DFT results

1. rock-salt BaS: DFT-r2SCAN density 4.24 g/cc, cohesion energy 4.92 eV atom⁻¹ [expt.: density 4.3 g/cm³ (cubic, 293 K), cohesive energy 226 kcal/mol (298 K)]